Calculated properties

DFT (r2SCAN) predicts that V2NbTa2C5(110) (space group I4/mmm, no. 139) (8.7 Å film) has a work function of 3.75 eV.